Q: What does DFT-LDA give for CdSiSb2 (R3m)?
A: The DOS near EF (about ±0.2 eV) is 0.341 states/eV per atom and the average Fermi velocity is 4.476 10⁵ m/s.